Computed values

At the harmonic transition-state theory on r2SCAN+rVV10//rev-vdW-DF2 level, the reaction Ru(Me-amd)2(CO)2* → Ru(Me-amd)2(CO)* + CO* on Ru(0001) precovered with 13.2 Al per nm² (1.59 nm² cell, Me-amd: N,N'-dimethylacetamidinate) (remark: the same calculation in rev-vdW-DF2 missed its lab check on clean surfaces' barriers; the surface itself rearranges; the search may have missed a lower arrangement of the layer; may be too fast, as any rise to the separated fragments isn't counted) shows a 200 °C forward rate constant, log10(k/s⁻¹) of -3.0, a 300 °C forward rate constant, log10(k/s⁻¹) of -0.9, a 400 °C forward rate constant, log10(k/s⁻¹) of 0.6 and a log₁₀ of the surface reaction probability per collision from the gas phase at 300 °C of -3.0.
According to r2SCAN meta-GGA, the recoil ejection of GeF from the surface of initially bare Ge(100), with buckled dimers (p(2×2)), then modified (added F: 9.4 per nm²) (kick along the outward normal to the group GeF as a whole, which has 2 Ge-Ge and 2 Ge-F bonds to the surface and whose Ge lies 1.73 Å below the highest atom, 1.28 nm² cell at 0 K) (remark: Bader's method divides the host's own bonds unreliably) has an atoms-in-molecules (AIM) charge on the kicked Ge before the impulse of 1.29 e and a mean partial charge from Bader analysis on the germanium attached to it before momentum transfer of 0.01 e.